Simulation summary

Compound	System	Theory	Remark	Harmonic frequency [cm-1]
α-cristobalite SiO2(101) with 4.9 single silanols per nm²	gain peak (mostly the O-H stretch of OH bonded to Si) in the infrared difference spectrum (after less before, reacting groups only, field normal to the surface, 20 cm-1 line width) of the step O-SiMe3* + WF6 → O-WF5* + SiMe3F (earlier: SiMe3(NMe2) binds at O-H and loses NMe2 as HNMe2), 1.6 nm² cell	r2SCAN+rVV10	such values missed their lab check in r2SCAN+rVV10; the product may have lower forms	3837